Computed values

Task: estimate the DFT (PBEsol) result for o-ZrRuP.
Answer: electronic DOS in a window of about ±0.4 eV centered on the Fermi energy 0.550 states/eV per atom

Task: estimate the PBE0@PBE result for the NaNO₂(010) surface (space group No. 44) (10.8 Å film).
Answer: electron affinity χ 3.24 eV

Task: estimate the PBE+D3(BJ) result for a 2D sheet of HfPtSe₃Te (space group No. 6) (1 layer).
Answer: avg. NN distance r_NN 2.589 Å, thickness between the outermost atoms 3.766 Å, lattice constant a 3.740 Å and b 12.32 Å

Q: What does DFT (PBEsol) give for As(Si) (next to 4 Pd and 2 Pt) in PtPdSi₂ (space group No. 99) (1 in 16) (remark: doubtful: it includes the strain energy of another functional's geometry)?
A: The substitution energy E_sub is 1.27 eV.

Q: What does DFT (PBEsol) give for the Sc₄AlInN₆(010) surface (space group No. 12) (9.4 Å film)?
A: The γ_surf is 2.67 J m-2.

Task: estimate the DFT (PBE) result for a (001)-oriented slab of Au₄Ag (about 7 Å thick ({110} on the underlying cubic axes), with Ni for the outermost Au).
Answer: avg. NN distance r_NN 2.557 Å, thickness between the outermost atoms 5.040 Å and distance from a substituted site to the nearest host atom in the film 2.520 Å

Q: What does DFT-LDA give for Ge₄STe₂Se (space group No. 6) (remark: doubtful: it includes the strain energy of another functional's geometry)?
A: The formation energy per atom is -0.09 eV per atom.

Task: estimate the rev-vdW-DF2 result for a sheet of TiMoTe4 (space group C2/m) (2 layers).
Answer: work function 5.27 eV